Computed values

At the r2SCAN+U and HSE06 level, MgTi4O8 (P1, no. 1) (remark: signs depend on the cell's orientation) shows a piezoelectric modulus d11 of -4.8 pC/N, a piezoelectric modulus d12 of 13.9 pC/N, a piezoelectric modulus d13 of -8.4 pC/N, a piezoelectric modulus d14 of 10.3 pC/N, a piezoelectric modulus d15 of 0.2 pC/N and a piezoelectric modulus d16 of -21.6 pC/N. At the r2SCAN+U and HSE06 level, MgMn4O8 (Pc) (remark: signs depend on the cell's orientation) shows a piezoelectric modulus d11 of 0.1 pC/N, a piezoelectric modulus d12 of -1.2 pC/N, a piezoelectric modulus d13 of 0.5 pC/N, a piezoelectric modulus d15 of 1.6 pC/N, a piezoelectric modulus d24 of -1.9 pC/N and a piezoelectric modulus d26 of -0.8 pC/N.